{"compound": "AlVO4", "space_group": "P63mc", "method": "r2SCAN meta-GGA", "splitting of the top two valence bands [eV]": 0.00}
{"compound": "Ag2FrNaPo2", "space_group": "#164", "method": "r2SCAN+rVV10", "splitting of the top two valence bands [eV]": 0.00}
{"compound": "C6H3ClN2O5", "space_group": "#4", "method": "r2SCAN+rVV10", "splitting of the top two valence bands [eV]": 0.10}
{"compound": "RbVO2(SeO4)·3H2O", "space_group": "#4", "method": "r2SCAN meta-GGA", "splitting of the top two valence bands [eV]": 0.00}